First-principles data

DFT-PBEsol predicts that the band of the rock of CH3 bonded to Si (the highest in wavenumber of 3 such; 2 modes per cell) at the reacting site after the step O-H* + SiMe3(OMe) → O-SiMe2(OMe)* + CH4 on a-SiO2 terminated by OH at an areal density of 4.1 nm⁻² (1.5 nm² cell) (remark: not checked against measurements; one small patch, and a learned potential made the glass; the product may have lower forms; rough, from few k-points) has an infrared band strength per cell, summed over the two in-plane axes of 110 km/mol.